Calculated properties

LaAuPdGe2 (I-4m2)
functional: r²SCAN
electronic DOS in a window of about ±0.2 eV centered on the Fermi energy: 0.358 states/eV per atom
direction-averaged Drude plasma frequency: 5.374 eV
ħω_p,ab: 4.777 eV
unscreened plasma frequency along c: 6.403 eV
direction-averaged resistivity scaling figure of merit (ρ<sub>0λ</sub>): 13.67 10⁻¹⁶ Ω m²
resistivity–mean free path product in the basal plane: 17.04 10⁻¹⁶ Ω m²

InSbS3 (Cmc21)
functional: HSE06+D3(BJ)
theoretical lowest direct bandgap: 1.758 eV